Simulation summary

orthorhombic CaMg₂Rh in Cmcm, No. 63, neutral rhodium-on-magnesium antisite defect, 32-site supercell
functional: rev-vdW-DF2
density of states N(E) averaged over approximately E_F ± 0.4 eV: 0.557 states/eV per atom

tetragonal MgCuIn₄ in I4/mcm, No. 140, neutral copper-on-indium antisite defect, 24-site supercell
functional: PBEsol
density of states N(E) averaged over approximately E_F ± 0.4 eV: 0.354 states/eV per atom

VMo7 in R-3m, Hf substituting for V, 1 in 4
functional: PBEsol
density of states N(E) averaged over approximately E_F ± 0.4 eV: 0.549 states/eV per atom

orthorhombic Mg₅Sc₃ in Cmmm, No. 65, tantalum-on-scandium substitution (14-fold site), 1/12 substitution
functional: HSE03
density of states N(E) averaged over approximately E_F ± 0.4 eV: 0.664 states/eV per atom

La3Ga3Al in P-1
functional: r2SCAN
density of states N(E) averaged over approximately E_F ± 0.4 eV: 0.652 states/eV per atom

Pd12Au3Sb in P4/mmm, neutral Sb-on-Pd antisite (site 1 of 5), 32-atom cell
functional: r2SCAN
density of states N(E) averaged over approximately E_F ± 0.4 eV: 0.797 states/eV per atom

trigonal Zr₃RhGa₅ in P31m, No. 157, neutral gallium monovacancy (9-fold site), 27-site supercell
functional: r2SCAN
density of states N(E) averaged over approximately E_F ± 0.4 eV: 0.369 states/eV per atom

tetragonal YTi₂Al₄ in I4/mmm, No. 139, neutral nitrogen interstitial, 28-site supercell
functional: MGGAC
density of states N(E) averaged over approximately E_F ± 0.4 eV: 0.672 states/eV per atom